When an In atom (neighbours O at 2.07, 2.10, 2.27, 2.39 and 2.44 Å; nearest metal Zn at 3.14 Å; 2.1 Å from the defect) with the most spin in its sphere at an O vacancy with one H 2.1 Å away (charge 0; as H on metal; the missing O was bonded to 2 In and 1 Zn; the metals nearest to the vacant site are In at 2.1 Å, In at 2.1 Å, Zn at 2.4 Å, Zn at 3.6 Å and Zn at 3.6 Å) in amorphous InGaZnO4 of low density (5.53 g/cm³) is calculated with LAK on r2SCAN geometries (remark: not checked against measurements; a learned potential made the glass; the structure isn't a minimum in HSE06; it may ionize in a larger cell; the isotropic part lacks core polarization; this form is never the stable one in HSE06), the isotropic ¹¹⁵In hyperfine coupling is 3197 MHz, the principal ¹¹⁵In hyperfine value (smallest in size) is 3130 MHz, the principal ¹¹⁵In hyperfine value (middle in size) is 3134 MHz and the principal ¹¹⁵In hyperfine value (largest in size) is 3327 MHz.
When an In atom (neighbours O at 2.07, 2.09, 2.12, 2.13 and 2.16 Å; nearest metal In at 3.16 Å; 5.01 Å from the defect) at an O vacancy holding one H (charge 0; as H on metal; the missing O was bonded to 2 Ga and 1 Zn; nearest metals Ga at 2.0 Å, Zn at 2.0 Å, Ga at 2.1 Å, Ga at 3.4 Å and Zn at 3.9 Å) in a-In–Ga–Zn–O with cation ratio In:Ga:Zn = 1:3:2 is calculated with LAK on r2SCAN geometries (remark: not checked against measurements; a learned potential made the glass; the isotropic part lacks core polarization; this form is never the stable one in HSE06), the isotropic ¹¹⁵In hyperfine coupling is 157 MHz, the principal ¹¹⁵In hyperfine value (smallest in size) is 153 MHz, the principal ¹¹⁵In hyperfine value (middle in size) is 153 MHz and the principal ¹¹⁵In hyperfine value (largest in size) is 166 MHz.
We ran r2SCAN on an In atom (neighbours O at 2.10, 2.13, 2.14, 2.14 and 2.15 Å; nearest metal Zn at 3.07 Å; 4.04 Å from the defect) at an O vacancy with one H 2.6 Å away (charge 0; as H on metal; the missing O was bonded to 3 In and 1 Zn; the metals nearest to the vacant site are In at 1.8 Å, Zn at 1.9 Å, In at 2.2 Å, In at 2.7 Å and In at 3.4 Å) in amorphous oxide of In and Zn in the atomic ratio 2:1 (remark: not checked against measurements; a learned potential made the glass; the structure isn't a minimum in HSE06; it may ionize in a larger cell; this method's Ga and In couplings were 30 to 70% too small in two measured radicals; the isotropic part lacks core polarization; this form is never the stable one in HSE06) and found that its isotropic ¹¹⁵In hyperfine coupling is 89.4 MHz, its principal ¹¹⁵In hyperfine value (smallest in size) is 88.9 MHz, its principal ¹¹⁵In hyperfine value (middle in size) is 89.0 MHz and its principal ¹¹⁵In hyperfine value (largest in size) is 90.2 MHz.
When an In atom (neighbours O at 2.05, 2.07, 2.16 and 2.18 Å; nearest metal Zn at 3.04 Å; 3.99 Å from the defect) at an O vacancy holding one H (charge 0; as H on metal; the missing O was bonded to 2 Ga and 2 Zn; nearest metals Ga at 1.8 Å, Ga at 2.1 Å, Zn at 2.5 Å, Zn at 2.9 Å and Zn at 2.9 Å) in a-In–Ga–Zn–O with cation ratio In:Ga:Zn = 1:3:6 is calculated with LAK on r2SCAN geometries (remark: not checked against measurements; a learned potential made the glass; the isotropic part lacks core polarization; this form is never the stable one in HSE06), the isotropic ¹¹⁵In hyperfine coupling is 395 MHz, the principal ¹¹⁵In hyperfine value (smallest in size) is 362 MHz, the principal ¹¹⁵In hyperfine value (middle in size) is 368 MHz and the principal ¹¹⁵In hyperfine value (largest in size) is 456 MHz.
When an In atom (neighbours O at 2.05, 2.13, 2.18, 2.25, 2.25 and 2.31 Å; nearest metal In at 2.94 Å; 6.07 Å from the defect) at an O vacancy holding one H (charge 0; as H on metal; the missing O was bonded to 2 In and 2 Ga; nearest metals In at 1.8 Å, Ga at 2.1 Å, In at 2.5 Å, Ga at 2.9 Å and In at 3.0 Å) in amorphous In-Ga oxide (In:Ga = 2:1) is calculated with r2SCAN (remark: not checked against measurements; a learned potential made the glass; it may ionize in a larger cell; this method's Ga and In couplings were 30 to 70% too small in two measured radicals; the isotropic part lacks core polarization; this form is never the stable one in HSE06), the isotropic ¹¹⁵In hyperfine coupling is 93.8 MHz, the principal ¹¹⁵In hyperfine value (smallest in size) is 92.6 MHz, the principal ¹¹⁵In hyperfine value (middle in size) is 92.9 MHz and the principal ¹¹⁵In hyperfine value (largest in size) is 95.8 MHz.
When an In atom (neighbours O at 2.08, 2.09, 2.14 and 2.15 Å; nearest metal Ga at 3.04 Å; 1.94 Å from the defect) at an O vacancy with one H 3.3 Å away (charge 0; as H on metal; the missing O was bonded to 1 Ga and 3 Zn; the metals nearest to the vacant site are Ga at 1.7 Å, In at 1.9 Å, Zn at 2.2 Å, Ga at 3.3 Å and In at 3.8 Å) in amorphous In-Ga-Zn oxide (In:Ga:Zn = 3:2:1) is calculated with LAK on r2SCAN geometries (remark: not checked against measurements; a learned potential made the glass; the isotropic part lacks core polarization; this form is never the stable one in HSE06), the isotropic ¹¹⁵In hyperfine coupling is 1499 MHz, the principal ¹¹⁵In hyperfine value (smallest in size) is 1436 MHz, the principal ¹¹⁵In hyperfine value (middle in size) is 1439 MHz and the principal ¹¹⁵In hyperfine value (largest in size) is 1623 MHz.
We ran HSE06 on r2SCAN geometries on an In atom (neighbours O at 2.13, 2.14, 2.17 and 2.38 Å; nearest metal Zn at 3.06 Å; 2.32 Å from the defect) with the most spin in its sphere at an O vacancy holding one H (charge 0; as H on metal; the missing O was bonded to 2 In and 2 Zn; nearest metals Zn at 1.9 Å, In at 2.3 Å, In at 2.3 Å, Zn at 2.5 Å and Zn at 3.1 Å) in a-In–Ga–Zn–O with cation ratio In:Ga:Zn = 3:1:1 (remark: not checked against measurements; a learned potential made the glass; it may ionize in a larger cell; this method's Ga and In couplings were 30 to 70% too small in two measured radicals; the isotropic part lacks core polarization; this form is never the stable one in HSE06) and found that its isotropic ¹¹⁵In hyperfine coupling is 4995 MHz, its principal ¹¹⁵In hyperfine value (smallest in size) is 4911 MHz, its principal ¹¹⁵In hyperfine value (middle in size) is 4914 MHz and its principal ¹¹⁵In hyperfine value (largest in size) is 5158 MHz.
When an In atom (neighbours O at 2.13, 2.13, 2.15, 2.19 and 2.20 Å; nearest metal Zn at 2.96 Å; 5.37 Å from the defect) at an O vacancy with one H 2.0 Å away (charge 0; as H on metal; the missing O was bonded to 4 Zn; the metals nearest to the vacant site are Zn at 1.9 Å, Zn at 1.9 Å, Zn at 2.3 Å, Zn at 2.4 Å and Zn at 3.4 Å) in amorphous oxide of In and Zn in the atomic ratio 1:5 is calculated with r2SCAN (remark: not checked against measurements; a learned potential made the glass; it may ionize in a larger cell; this method's Ga and In couplings were 30 to 70% too small in two measured radicals; the isotropic part lacks core polarization; this form is never the stable one in HSE06), the isotropic ¹¹⁵In hyperfine coupling is 65.9 MHz, the principal ¹¹⁵In hyperfine value (smallest in size) is 65.0 MHz, the principal ¹¹⁵In hyperfine value (middle in size) is 65.1 MHz and the principal ¹¹⁵In hyperfine value (largest in size) is 67.8 MHz.
When the metal with the most spin at an O vacancy holding one H (charge 0; with one electron trapped on metals) in a-In–Ga–Zn–O with cation ratio In:Ga:Zn = 4:1:1 is calculated with r2SCAN (remark: not checked against measurements; a learned potential made the glass; this method's Ga and In couplings were 30 to 70% too small in two measured radicals; the isotropic part lacks core polarization; such forms are almost never the stable ones; most sites may ionize in a larger cell; some sites aren't minima in HSE06), the isotropic ¹¹⁵In hyperfine coupling (mean over 5 sites where that is In) is 2816 MHz, the isotropic ¹¹⁵In hyperfine coupling (lowest of 5 sites where that is In) is 1502 MHz, the isotropic ¹¹⁵In hyperfine coupling (highest of 5 sites where that is In) is 4590 MHz and the scatter (1σ) of the isotropic ¹¹⁵In hyperfine coupling (over 5 sites where that is In) is 1268 MHz.
When an In atom (neighbours O at 2.06, 2.10, 2.16, 2.22 and 2.29 Å; nearest metal Ga at 2.84 Å; 2.72 Å from the defect) at an O vacancy holding one H (charge 0; as H on metal; the missing O was bonded to 3 In and 1 Ga; nearest metals Ga at 1.7 Å, In at 2.2 Å, In at 2.7 Å, In at 2.8 Å and Ga at 3.5 Å) in amorphous oxide of In and Ga in the atomic ratio 1:1 is calculated with HSE06 on r2SCAN geometries (remark: not checked against measurements; a learned potential made the glass; this method's Ga and In couplings were 30 to 70% too small in two measured radicals; the isotropic part lacks core polarization; this form is never the stable one in HSE06), the isotropic ¹¹⁵In hyperfine coupling is 775 MHz, the principal ¹¹⁵In hyperfine value (smallest in size) is 735 MHz, the principal ¹¹⁵In hyperfine value (middle in size) is 743 MHz and the principal ¹¹⁵In hyperfine value (largest in size) is 848 MHz.
When an In atom (neighbours O at 2.09, 2.10, 2.11 and 2.25 Å; nearest metal Ga at 3.24 Å; 2.02 Å from the defect) with the most spin in its sphere at an O vacancy with one H 3.0 Å away (charge 0; as H on metal; the missing O was bonded to 2 In, 1 Ga and 1 Zn; the metals nearest to the vacant site are In at 1.9 Å, In at 2.0 Å, In at 2.6 Å, In at 2.9 Å and In at 3.4 Å) in a-In–Ga–Zn–O with cation ratio In:Ga:Zn = 2:3:1 is calculated with r2SCAN (remark: not checked against measurements; a learned potential made the glass; the structure isn't a minimum in HSE06; this method's Ga and In couplings were 30 to 70% too small in two measured radicals; the isotropic part lacks core polarization; this form is never the stable one in HSE06), the isotropic ¹¹⁵In hyperfine coupling is 1986 MHz, the principal ¹¹⁵In hyperfine value (smallest in size) is 1937 MHz, the principal ¹¹⁵In hyperfine value (middle in size) is 1942 MHz and the principal ¹¹⁵In hyperfine value (largest in size) is 2079 MHz.
We ran HSE06 on r2SCAN geometries on an In atom (neighbours O at 2.00, 2.11, 2.23 and 2.38 Å; H at 2.08 Å; nearest metal Zn at 2.88 Å; 2.03 Å from the defect) at an O vacancy holding one H (charge 0; as H on metal; the missing O was bonded to 3 In; nearest metals In at 2.0 Å, In at 2.0 Å, In at 2.3 Å, Zn at 2.8 Å and Zn at 3.0 Å) in a-In–Ga–Zn–O with cation ratio In:Ga:Zn = 4:2:3 (remark: not checked against measurements; a learned potential made the glass; it may ionize in a larger cell; this method's Ga and In couplings were 30 to 70% too small in two measured radicals; the isotropic part lacks core polarization; this form is never the stable one in HSE06) and found that its isotropic ¹¹⁵In hyperfine coupling is 359 MHz, its principal ¹¹⁵In hyperfine value (smallest in size) is 316 MHz, its principal ¹¹⁵In hyperfine value (middle in size) is 327 MHz and its principal ¹¹⁵In hyperfine value (largest in size) is 435 MHz.
When an In atom (neighbours O at 2.15, 2.20, 2.20, 2.25, 2.25 and 2.26 Å; nearest metal Zn at 2.99 Å; 5.7 Å from the defect) at an O vacancy holding one H (charge 0; as H on metal; the missing O was bonded to 2 In and 1 Zn; nearest metals Zn at 1.9 Å, In at 2.1 Å, In at 2.9 Å, In at 3.2 Å and In at 3.4 Å) in amorphous oxide of In and Zn in the atomic ratio 1:1 is calculated with LAK on r2SCAN geometries (remark: not checked against measurements; a learned potential made the glass; it may ionize in a larger cell; the isotropic part lacks core polarization; this form is never the stable one in HSE06), the isotropic ¹¹⁵In hyperfine coupling is 51.5 MHz, the principal ¹¹⁵In hyperfine value (smallest in size) is 51.0 MHz, the principal ¹¹⁵In hyperfine value (middle in size) is 51.2 MHz and the principal ¹¹⁵In hyperfine value (largest in size) is 52.4 MHz.
We ran HSE06 on r2SCAN geometries on an In atom (neighbours O at 2.06, 2.15, 2.21 and 2.27 Å; H at 2.25 Å; nearest metal In at 3.03 Å; 2.02 Å from the defect) with the most spin in its sphere at an O vacancy holding one H (charge 0; as H on metal; the missing O was bonded to 3 In and 1 Zn; nearest metals In at 2.0 Å, In at 2.1 Å, In at 2.4 Å, Zn at 2.5 Å and Zn at 3.5 Å) in a-In–Ga–Zn–O with cation ratio In:Ga:Zn = 2:1:1 (remark: not checked against measurements; a learned potential made the glass; it may ionize in a larger cell; this method's Ga and In couplings were 30 to 70% too small in two measured radicals; the isotropic part lacks core polarization; this form is never the stable one in HSE06) and found that its isotropic ¹¹⁵In hyperfine coupling is 2517 MHz, its principal ¹¹⁵In hyperfine value (smallest in size) is 2449 MHz, its principal ¹¹⁵In hyperfine value (middle in size) is 2453 MHz and its principal ¹¹⁵In hyperfine value (largest in size) is 2647 MHz.
We ran LAK on r2SCAN geometries on an In atom (neighbours O at 2.07, 2.07, 2.11, 2.12 and 2.42 Å; nearest metal Ga at 3.16 Å; 4.35 Å from the defect) at an O vacancy with one H 2.4 Å away (charge 0; as H on metal; the missing O was bonded to 2 In and 1 Ga; the metals nearest to the vacant site are Ga at 1.7 Å, In at 2.0 Å, In at 2.6 Å, In at 3.1 Å and Ga at 3.5 Å) in amorphous In-Ga oxide (In:Ga = 1:2) (remark: not checked against measurements; a learned potential made the glass; the isotropic part lacks core polarization; this form is never the stable one in HSE06) and found that its isotropic ¹¹⁵In hyperfine coupling is 67.9 MHz, its principal ¹¹⁵In hyperfine value (smallest in size) is 66.0 MHz, its principal ¹¹⁵In hyperfine value (middle in size) is 66.3 MHz and its principal ¹¹⁵In hyperfine value (largest in size) is 71.5 MHz.
When an In atom (neighbours O at 2.11, 2.20, 2.22, 2.25, 2.28 and 2.29 Å; nearest metal Ga at 3.28 Å; 6.25 Å from the defect) at an O vacancy with one H 4.3 Å away (charge 0; as H on metal; the missing O was bonded to 3 Ga; the metals nearest to the vacant site are Ga at 1.7 Å, Zn at 2.0 Å, In at 2.1 Å, Ga at 3.1 Å and Zn at 3.4 Å) in a-In–Ga–Zn–O with cation ratio In:Ga:Zn = 1:4:1 is calculated with LAK on r2SCAN geometries (remark: not checked against measurements; a learned potential made the glass; the isotropic part lacks core polarization; this form is never the stable one in HSE06), the isotropic ¹¹⁵In hyperfine coupling is 19.0 MHz, the principal ¹¹⁵In hyperfine value (smallest in size) is 18.6 MHz, the principal ¹¹⁵In hyperfine value (middle in size) is 19.0 MHz and the principal ¹¹⁵In hyperfine value (largest in size) is 19.3 MHz.
When an In atom (neighbours O at 2.10, 2.17, 2.24 and 2.35 Å; nearest metal In at 3.16 Å; 2.08 Å from the defect) with the most spin in its sphere at an O vacancy holding one H (charge 0; as H on metal; the missing O was bonded to 2 In and 1 Ga; nearest metals In at 2.1 Å, Ga at 2.2 Å, In at 2.4 Å, Zn at 3.8 Å and In at 3.9 Å) in a-In–Ga–Zn–O with cation ratio In:Ga:Zn = 10:1:1 is calculated with LAK on r2SCAN geometries (remark: not checked against measurements; a learned potential made the glass; it may ionize in a larger cell; the isotropic part lacks core polarization; this form is never the stable one in HSE06), the isotropic ¹¹⁵In hyperfine coupling is 5300 MHz, the principal ¹¹⁵In hyperfine value (smallest in size) is 5208 MHz, the principal ¹¹⁵In hyperfine value (middle in size) is 5211 MHz and the principal ¹¹⁵In hyperfine value (largest in size) is 5480 MHz.